{"formula": "rutile TiO2 with 1 Mg for Ti and 2 interstitial H in 16 formula units", "case": "lowest arrangement found, stress-free, space group P-1, the ideal rutile cell's axes a ≤ b, single domain at 0 K and fixed strain", "xc": "r2SCAN+rVV10 with PBEsol's Born charges and ε∞", "remark": "this method missed its lab check; the rutile cell can't hold a distortion that may lower it; functionals disagree over twofold along one direction; functionals disagree on whether it's polar; undoped rutile TiO2 comes out much too soft", "mean static dielectric constant ε0": 194, "static εr (E ∥ a)": 111, "εb(0)": 136, "static permittivity εc": 333}